Simulation summary

Task: estimate the LAK result for BiTlSe2 (R-3m) (at 6 gigapascals).
Answer: mean atomic volume 29 Å^3/atom

Q: What does PBEsol give for HgCdSe2 (P-4m2) (biaxial ε∥ = -1%, (001) plane) (remark: without LO-TO splitting)?
A: The ω_max(Γ) is 181 cm⁻¹.

Task: estimate the PBE result for NbTaO5 (I4mm).
Answer: ΔHf -2.7 eV per atom

Q: What does r2SCAN give for Ni6FeMn (P4/mmm)?
A: The density of states N(E) averaged over approximately EF ± 0.2 eV is 0.939 states/eV per atom, the spin polarization P close to the Fermi level is -25.34 % and the largest single-site spin moment (m_max) is 3.808 Bohr magnetons.

Q: What does LDA give for Hf4CaSrSn2O12 (I4/mmm) (in the Sn2SrCaTi4O12 lattice)?
A: The average nearest-neighbor distance is 2.055 angstrom and the mean bond length between the Hf site and its 6 nearest neighbours is 1.930 angstrom.

Task: estimate the PET-MAD-S 1.6 (machine-learned potential) result for ZnMgF4 (Cmmm) (uniaxial strain ε = +1.6% along [010]).
Answer: strain energy Es 1.542 meV atom⁻¹ and uniaxial stress (+ tensile, − compressive) 2.716 GPa

Task: estimate the MACE-MPA-0 (machine-learned potential) result for BAlAsSb (Pmm2) (remark: doubtful: it relaxed to a cell whose proportions differ from the given one's by over 8%).
Answer: lowest zone-centre optic mode frequency (negative when imaginary) 85.14 cm⁻¹

Task: estimate the LDA result for GeSnSe2 (P4mm).
Answer: mean atomic volume 24 Å^3/atom

Q: What does r2SCAN give for Bi3Eu (P4/mmm) (biaxial ε∥ = -0.75%, (001) plane)?
A: The density of states N(E) averaged over approximately EF ± 0.4 eV is 0.875 states/eV per atom and the largest single-site spin moment (m_max) is 6.884 Bohr magnetons.

Q: What does vdW-DF2 give for CuSbI4 (P2/m)?
A: The lowest zone-centre optic mode frequency (negative when imaginary) is 12.06 cm⁻¹.

Task: estimate the CHGNet 0.3.0 (machine-learned potential) result for MoW2Si6 (C222) (biaxial ε∥ = +1%, (001) plane).
Answer: strain energy Es 1.114 meV atom⁻¹ and mean in-plane normal stress in the tension-positive convention 1.245 GPa

Q: What does PBEsol give for ScPb2NbO6 (Pmm2) (remark: doubtful: it includes the strain energy of another functional's geometry)?
A: The ΔHf is -2.3 eV per atom.

Task: estimate the PBEsol result for CrH2 (Fm-3m) (remark: not the ground state).
Answer: net spin moment 0.2 μB/atom

Q: What does SevenNet-0 (machine-learned potential) give for InAlLuScO6 (R3)?
A: The lowest zone-centre optic mode frequency (negative when imaginary) is 105.3 cm⁻¹.

Task: estimate the PBE result for Zr2HfN3 (P63/mmc) (remark: doubtful: it includes the strain energy of another functional's geometry).
Answer: energy relative to the P-6m2 ordering -0.031 meV atom⁻¹

Task: estimate the PBEsol result for ScMg4RbAs4 (P2/m).
Answer: computed min. direct gap 0.525 eV